Q: What does RPBE//rev-vdW-DF2 give for N(CH3)2 ligand loss from adsorbed Al(N(CH3)2)2, Al(N(CH3)2)2* → Al(N(CH3)2)* + N(CH3)2*, on the Al-terminated NiAl(100) surface?
A: The E_TS − E_IS, with the adsorbed reactant as initial state is 0.95 eV.